Simulation summary

[DD-r²SCANH+SOC] Zr₂Pt₂GaBi in I4̄2d, No. 122, (110)-plane biaxial strain: +1%: theoretical band gap Eg = 1.11 eV
[MN12-SX] Zr₃NbAl₂C₂ in P3m1, No. 156: theoretical band gap Eg = 0.00 eV